Calculated properties

## ordered Hg0.5Cd0.5O in R-3m, rhombohedral
r²SCAN shifted to the HSE06 gap results
refractive index extrapolated to infinite wavelength: 2.19
electronic dielectric constant: 4.80
real part of the complex refractive index at 589 nm: 2.30
static electronic birefringence: 0.347
birefringence Δn at 589 nm: 0.370
lowest photon energy with direct absorption coefficient α_dir ≥ 1 μm⁻¹: 2.92 eV

## BaHfSeS2 in P4/mmm, tetragonal
r²SCAN+rVV10 shifted to the HSE06 gap results
refractive index extrapolated to infinite wavelength: 2.84
electronic dielectric constant: 8.09
real part of the complex refractive index at 589 nm: 3.44
static electronic birefringence: 0.005
birefringence Δn at 589 nm: 0.042
lowest photon energy with direct absorption coefficient α_dir ≥ 1 μm⁻¹: 1.68 eV

## C28H24O4S4 in P-1, triclinic
r²SCAN+rVV10 shifted to the HSE06 gap results
refractive index extrapolated to infinite wavelength: 1.85
electronic dielectric constant: 3.43
real part of the complex refractive index at 589 nm: 1.92
static electronic birefringence: 0.305
birefringence Δn at 589 nm: 0.362
Abbe number: 17

## Rb3TbHo2Se6 in C2/m, monoclinic
r²SCAN+rVV10 shifted to the HSE06 gap results
refractive index extrapolated to infinite wavelength: 2.27
electronic dielectric constant: 5.14
real part of the complex refractive index at 589 nm: 2.41
static electronic birefringence: 0.105
birefringence Δn at 589 nm: 0.144
Abbe number: 11